Computed values

We ran LAK on r²SCAN geometries on an O atom (bonded to 1 In, 1 Ga and 1 Zn; 3.21 Å from the defect) at an O vacancy (charge 0; the missing O was bonded to 3 In; nearest metals In at 1.7 Å, In at 1.8 Å, In at 2.1 Å, Zn at 3.1 Å and In at 3.2 Å) in a-InGaZnO₄ (remark: such values missed their lab check; a learned potential made the glass) and found that its ¹⁷O quadrupolar coupling constant C_Q is 4.33 MHz.
We ran HSE06 on r²SCAN geometries on an O atom (bonded to 2 In and 1 Ga; 3.38 Å from the defect) at interstitial H (charge +1; as a hydroxyl; nearest metals Ga at 2.5 Å, Ga at 2.6 Å, In at 2.9 Å, In at 3.3 Å and Zn at 3.5 Å) in amorphous In-Ga-Zn-O (In:Ga:Zn = 1:3:2) (remark: such values missed their lab check; a learned potential made the glass) and found that its ¹⁷O quadrupolar coupling constant C_Q is 5.05 MHz.